Simulation summary

Crystal, Space group, System, Method, Remark, Result
"Janus WSSe monolayer (S-W-Se, Se facing up) on a single WSe₂ layer in AbA CbC registry", -, "stacking notation starts at the bottom, capitals mark anions, common in-plane lattice imposed on the layers", HSE06 on r2SCAN+rVV10 geometries, not checked against measurements, E_v(K) vs. top-surface vacuum level -4.754 eV; contribution of layer 1 from the bottom to the valence band maximum 100 %; contribution of layer 2 from the bottom to the valence band maximum 0.00 %; K-point conduction-band minimum (CBM) measured from the upper-surface vacuum level -3.455 eV; projected weight of the lowest-energy conduction band state on layer 1 from the bottom 0.00 %; projected weight of the lowest-energy conduction band state on layer 2 from the bottom 100 %
monoclinic HfO2, P21/c, "interstitial Ta, charge +2, spin 1/2, about C1 symmetry, nucleus: Hf with 7 O at 2.05 to 2.25 Å, 3.83 Å from the atom with the most spin", HSE06, hardly checked against measurements for such a metal; the isotropic part lacks core polarization, Hf-177 isotropic HFCC 7.39 MHz; ¹⁷⁷Hf anisotropic hyperfine parameter b (A∥ = a + 2b) 0.41 MHz
a free-standing (0001) film of 12 cation layers cut from layered hexagonal (P63/mmc) AlN, -, "indexed on a 3.3 × 3.3 × 4.1 Å cell, bare", PBEsol on r2SCAN+rVV10 geometries, not checked against measurements, γ_surf (mean of both faces) 0.96 J m⁻²; ΔE vs. bulk WZ (P63mc) 276.8 meV per cation; energy of the crystal that it was cut from relative to the bulk wurtzite (P63mc) phase 183.6 meV per cation; absolute vacuum-level difference between the two surfaces 0.00 eV
electron-impact dissociative attachment of SiH₂(OSiH₃) gas forming SiH(OSiH₃) and H⁻, -, -, PBE0-D3(BJ)//ωB97X-D3(BJ), not checked against measurements, 0 K thermochemical limit for the reaction 1.93 eV
an isolated pair of neutral Ni and Sb atoms, -, "lowest electronic state found, relative to the separate atoms", scalar-relativistic Hartree-Fock, not checked against measurements, interaction potential at an internuclear distance of 1.3 Å 44.26 eV; interaction potential at an internuclear distance of 1.4 Å 29.78 eV; interaction potential at an internuclear distance of 1.5 Å 19.90 eV; interaction potential at an internuclear distance of 1.6 Å 13.36 eV; interaction potential at an internuclear distance of 1.8 Å 6.203 eV; interaction potential at an internuclear distance of 2 Å 3.073 eV
amorphous indium zinc oxide with an atomic In:Zn ratio of 1:3, -, "Zn atom (bonded to 3 O and 1 H; to 4 O without the defect; 1.75 Å from the defect) at an O vacancy holding one H (charge +1; as H on metal; the missing O was bonded to 4 Zn; nearest metals Zn at 1.7 Å, Zn at 2.0 Å, Zn at 2.4 Å, Zn at 2.6 Å and Zn at 3.4 Å)", r2SCAN, "not checked against measurements; a learned potential made the glass; includes a lasting rearrangement of the glass; without the cell's charged background, about 0.2 eV higher per unit of positive charge; with the core hole its sign may differ", "ΔE_B(Zn 1s, initial state) with respect to the pristine-film Zn average 0.75 eV; initial-state chemical shift of the Zn 1s XPS binding energy from the same atom's defect-free value 0.86 eV"
α-cristobalite SiO₂(101) surface with 4.9 single silanol groups per nm², -, "O atom (in C4H12NO3Si; bonded to C and O) of the adsorbed product of the step O-SiMe2(NMe2)* + O3 → O-SiMe2(NMeCH2-OOOH)* (earlier: SiMe2(NMe2)2 binds at O-H and loses NMe2 as HNMe2), adsorption density 0.61 nm⁻²", HSE06 ΔSCF on r2SCAN+rVV10 geometries, "its lab check passed, but had no case like this; the product may have lower forms; less sure, as electrons probably drifted into a level that the hole pulls down", "E_B(O 1s) (adsorbate-free surface E_vac = 0, calibrated to one experimental line) 539.60 eV; binding energy offset of the oxygen 1s photoemission peak from the substrate's own peak 1.64 eV"
ordered Hf₀.₅Zr₀.₅O₂, Cmmm, "H_O defect, site 4g, first coordination shell of 1 Hf and 2 Zr, d_avg = 2.10 Å", r2SCAN, -, "shortest H–Zr bond length, q = 0 2.13 Å; displacement of H from the lattice site in charge state 0 0.05 Å"
SiH₂F surface species on a Mo₃Si(110) slab with silicon termination, -, -, rev-vdW-DF2, -, smallest bond length between Si of the adsorbate and Mo of the surface 2.52 Å; shortest bond between an Si atom of the adsorbate and an Si atom of the surface 2.73 Å; smallest bond length between H of the adsorbate and Mo of the surface 1.83 Å; intramolecular F–Si bond length of the adsorbed species 1.64 Å; length of the longest Si-H bond within the adsorbed species 1.71 Å
gas-phase reaction SiHCl3 + NH3 → SiCl3(NH2) + H2, -, -, ωB97M-V//PBE0-D3(BJ), not checked against measurements; the barrier from the reactants' complex may be much higher, "ΔH‡ (298 K), one step, relative to separated reactants 154.3 kJ/mol; single-step Gibbs energy of the transition state relative to separated reactants at 298 K and 1 bar 197 kJ/mol; single-step Gibbs energy of the transition state relative to separated reactants at 500 K and 1 bar 227 kJ/mol; single-step Gibbs energy of the transition state relative to separated reactants at 700 K and 1 bar 256 kJ/mol"
hydrogenated a-C containing 36 atom % H (C₉₆H₅₄ supercell), -, "one CO2 molecule, most favorable site in one cell, center to nearest glass atom 2.25 Å before insertion, shortest contact after insertion 2.31 Å for O–H, no thermal motion", r2SCAN+rVV10, "the glass is a bond-switching model; for the intact gas, which may also react with the glass", 7th highest harmonic vibrational wavenumber of the guest in the rigid glass 120 cm^-1; 8th highest harmonic vibrational wavenumber of the guest in the rigid glass 100 cm^-1; 9th highest harmonic vibrational wavenumber of the guest in the rigid glass 80 cm^-1
bimolecular oxidative-addition reaction between IrCl(CO)₃(g) and NH₃(g) producing IrH(NH₂)Cl(CO)₃(g), -, -, PW6B95-D3(BJ)//ωB97X-D3(BJ), the same calculation in ωB97M-V missed its lab check on transition metals' reaction enthalpies, ΔH_rxn at 298 K 73.3 kJ/mol
the reaction cyclo[CH(SiH3)CHCHCHCH]* → cyclo[CH(SiH2)CHCHCHCH]* + H* on Si-terminated MnP-type RhSi(011) (axes b < a < c), -, -, r2SCAN+rVV10//rev-vdW-DF2, "the same calculation in rev-vdW-DF2 missed its lab check; the barrier may be too low, as DFT didn't follow the whole path; it probably has a faster way to split", transition-state energy relative to the gas-phase reactant -1.98 eV
vacuum-separated ZrO₂ (101) slab containing 5 cation planes and constructed from the tetragonal structure (space group P42/nmc), -, "H₂O adsorbed on both surfaces at 1 per 45 Å² each, indexed to lattice parameters 3.6, 3.6 and 5.2 Å", PBEsol on r2SCAN+rVV10 geometries, not checked against measurements, energy measured from the monoclinic (P21/c) bulk and a reservoir of free H₂O at 0 K 257.3 meV per cation; E(parent bulk) − E(monoclinic P21/c bulk) 78.7 meV per cation
SiOCH(CH₂N(CH₃)₂)(CH₃)* on Ni(111), -, -, RPBE//rev-vdW-DF2, the same calculation in rev-vdW-DF2 missed its lab check, "formation energy referenced to gas-phase CH₄, NH₃, H₂O, SiH₄ and H₂ 4.75 eV"
the gas-phase reaction BH2N(C(CH3)(NCH3))(CH3) → CH3NC(CH3)NCH2 + BH3, -, -, r2SCAN-D4//PBE0-D3(BJ), the same calculation in ωB97M-V missed its lab check on main-group barriers; the saddle lies below the separated products, ΔH‡ at 298 K for one step 128.5 kJ/mol